DFT results

NiGeP3 in Cc, (010) surface, 21.1 Å film by PBEsol => E_vac − EF 4.5 eV
rhombohedral Hf₂CSn(11-20) in R3m, 9.9 Å thick film by r²SCAN+SOC => E_vac − EF 3.6 eV
orthorhombic ordered Ta₀.₅Nb₀.₅W₃(010) in Imm2, 11.2 Å thick film by r2SCAN => E_vac − EF 4.8 eV
rhombohedral Ti₅Si(10-10) in R32, 4.3 Å thick film by HSE06 => E_vac − EF 3.9 eV
Ta₂Rh₂In, (001)-oriented film, thickness ≈ 8 Å, indices referred to the ordered cell, Nb substituted for the outermost Ta by HSE06 => E_vac − EF 4.4 eV
alpha-NiS(10-10), 8.8 Å thick film by LDA => E_vac − EF 5.4 eV
tetragonal IrPt₄Pd₃(100) in I4/mmm, 9.7 Å thick film by BEEF-vdW => E_vac − EF 5.6 eV
trigonal HgBi₂(10-10) in P-3m1, 15.6 Å thick film by HSE06 => E_vac − EF 4.2 eV